Compound & Symmetry & System & Functional & Result \\
\hline
alpha-TiPt & - & (001)-plane biaxial strain: +1% & PBEsol+DMFT & largest long-lived d-shell local moment in the paramagnetic state 0.240 μB; largest instantaneous d-shell magnetic moment 1.616 μB; effective mass enhancement 1.215 \\
TiVGe & I4/mmm, no. 139 & +0.5% strain applied along the [100] axis & PBEsol+DMFT & largest long-lived d-shell local moment in the paramagnetic state 0.182 μB; largest instantaneous d-shell magnetic moment 1.852 μB; effective mass enhancement 1.242 \\
K$_2$TlVSe$_4$ & I$\bar{4}$2m, no. 121 & uniaxial strain ∥ [001]: +2%, transverse dimensions constant & PBEsol+DMFT & largest long-lived d-shell local moment in the paramagnetic state 0.022 μB; largest instantaneous d-shell magnetic moment 1.734 μB \\
WCo$_2$ & Fd$\bar{3}$m, no. 227 & - & PBEsol+DMFT & largest long-lived d-shell local moment in the paramagnetic state 0.341 μB; largest instantaneous d-shell magnetic moment 1.516 μB; effective mass enhancement 1.435 \\
CoSn$_2$ & I4/mcm, no. 140 & - & PBEsol+DMFT & largest long-lived d-shell local moment in the paramagnetic state 0.172 μB; largest instantaneous d-shell magnetic moment 1.393 μB; effective mass enhancement 1.359 \\
TiAl & Fd$\bar{3}$m, no. 227 & - & PBEsol+DMFT & largest long-lived d-shell local moment in the paramagnetic state 0.621 μB; largest instantaneous d-shell magnetic moment 1.769 μB; effective mass enhancement 1.561 \\
Mo$_6$GaSi & Pm$\bar{3}$, no. 200 & - & PBEsol+DMFT & largest long-lived d-shell local moment in the paramagnetic state 0.000 μB; largest instantaneous d-shell magnetic moment 1.748 μB; effective mass enhancement 1.098 \\
marcasite FeTe$_2$ & Pnnm, no. 58 & at 3 GPa & PBEsol+DMFT & largest long-lived d-shell local moment in the paramagnetic state 0.090 μB; largest instantaneous d-shell magnetic moment 1.550 μB \\
AuCd-type MoPt & - & - & PBEsol+DMFT & largest long-lived d-shell local moment in the paramagnetic state 0.076 μB; largest instantaneous d-shell magnetic moment 1.755 μB; effective mass enhancement 1.084 \\
L12 CrNi$_3$ & Pm$\bar{3}$m, no. 221 & - & PBEsol+DMFT & largest long-lived d-shell local moment in the paramagnetic state 2.752 μB; largest instantaneous d-shell magnetic moment 3.233 μB \\
Ta$_{10}$VCr & C2/m, no. 12 & - & PBEsol+DMFT & largest long-lived d-shell local moment in the paramagnetic state 0.521 μB; largest instantaneous d-shell magnetic moment 1.971 μB; effective mass enhancement 1.103 \\
Sc$_3$IrRuTl & I4/mmm, no. 139 & - & PBEsol+DMFT & largest long-lived d-shell local moment in the paramagnetic state 0.074 μB; largest instantaneous d-shell magnetic moment 1.444 μB; effective mass enhancement 1.028 \\
bcc Mo & - & - & PBEsol+DMFT & largest long-lived d-shell local moment in the paramagnetic state 0.055 μB; largest instantaneous d-shell magnetic moment 1.749 μB; effective mass enhancement 1.100 \\
AlNb$_2$B$_6$ & P6/mmm, no. 191 & - & PBEsol+DMFT & largest long-lived d-shell local moment in the paramagnetic state 0.100 μB; largest instantaneous d-shell magnetic moment 1.679 μB; effective mass enhancement 1.056 \\
Ru2AlGa & P4/mmm & - & PBEsol+DMFT & largest long-lived d-shell local moment in the paramagnetic state 0.152 μB; largest instantaneous d-shell magnetic moment 1.435 μB; effective mass enhancement 1.221 \\
Ca$_2$HfNbN$_4$ & P2/m, no. 10 & - & PBEsol+DMFT & largest long-lived d-shell local moment in the paramagnetic state 0.124 μB; largest instantaneous d-shell magnetic moment 1.544 μB; effective mass enhancement 1.079 \\
Mn$_3$PdPt$_2$Ni$_6$ & C2/m, no. 12 & - & PBEsol+DMFT & largest long-lived d-shell local moment in the paramagnetic state 3.713 μB; largest instantaneous d-shell magnetic moment 3.844 μB \\
Sc$_6$Co$_2$Ni$_3$Pt & I4mm, no. 107 & - & PBEsol+DMFT & largest long-lived d-shell local moment in the paramagnetic state 0.296 μB; largest instantaneous d-shell magnetic moment 1.430 μB; effective mass enhancement 1.316 \\
ilmenite NaNbO$_3$ & - & (0001)-plane biaxial strain: -2% & PBEsol+DMFT & largest long-lived d-shell local moment in the paramagnetic state 0.018 μB; largest instantaneous d-shell magnetic moment 1.365 μB \\
TaTiMn$_4$ & F$\bar{4}$3m, no. 216 & - & PBEsol+DMFT & largest long-lived d-shell local moment in the paramagnetic state 0.580 μB; largest instantaneous d-shell magnetic moment 2.057 μB; effective mass enhancement 1.553 \\
Co$_2$Ni$_2$GaHg$_3$ & Fmmm, no. 69 & - & PBEsol+DMFT & largest long-lived d-shell local moment in the paramagnetic state 0.593 μB; largest instantaneous d-shell magnetic moment 1.494 μB; effective mass enhancement 1.899 \\
YMn2Si2 & I4/mmm, #139 & - & PBEsol+DMFT & largest long-lived d-shell local moment in the paramagnetic state 1.808 μB; largest instantaneous d-shell magnetic moment 2.533 μB \\
ScZrCoZn & P4mm, no. 99 & shear strain of +1.5% between the [001] and [100] directions & PBEsol+DMFT & largest long-lived d-shell local moment in the paramagnetic state 0.482 μB; largest instantaneous d-shell magnetic moment 1.504 μB; effective mass enhancement 1.385 \\
Hf2MoIn & P4/mmm & - & PBEsol+DMFT & largest long-lived d-shell local moment in the paramagnetic state 0.085 μB; largest instantaneous d-shell magnetic moment 1.679 μB; effective mass enhancement 1.045 \\
Sc$_4$TiVPd$_6$ & C2/m, no. 12 & - & PBEsol+DMFT & largest long-lived d-shell local moment in the paramagnetic state 3.323 μB; largest instantaneous d-shell magnetic moment 3.523 μB \\
BaCaMo4O8 & Amm2 & - & PBEsol+DMFT & largest long-lived d-shell local moment in the paramagnetic state 0.706 μB; largest instantaneous d-shell magnetic moment 1.724 μB; effective mass enhancement 2.644 \\
Fe$_3$CoB$_2$ & Fmm2, no. 42 & - & PBEsol+DMFT & largest long-lived d-shell local moment in the paramagnetic state 1.353 μB; largest instantaneous d-shell magnetic moment 2.123 μB; effective mass enhancement 2.469 \\
CaPd$_2$PSi & I4mm, no. 107 & - & PBEsol+DMFT & largest long-lived d-shell local moment in the paramagnetic state 0.022 μB; largest instantaneous d-shell magnetic moment 0.702 μB; effective mass enhancement 1.014 \\
SrCu$_3$O$_4$ & P4/mmm, no. 123 & - & PBEsol+DMFT & largest long-lived d-shell local moment in the paramagnetic state 0.813 μB; largest instantaneous d-shell magnetic moment 0.930 μB \\
Pd$_3$Al & P4/mbm, no. 127 & - & PBEsol+DMFT & largest long-lived d-shell local moment in the paramagnetic state 0.018 μB; largest instantaneous d-shell magnetic moment 0.670 μB; effective mass enhancement 1.023 \\
CrAs$_2$ & C2/m, no. 12 & - & PBEsol+DMFT & largest long-lived d-shell local moment in the paramagnetic state 0.392 μB; largest instantaneous d-shell magnetic moment 1.995 μB; effective mass enhancement 1.362 \\
TaVAl & Imma, no. 74 & - & PBEsol+DMFT & largest long-lived d-shell local moment in the paramagnetic state 0.231 μB; largest instantaneous d-shell magnetic moment 1.881 μB; effective mass enhancement 1.162 \\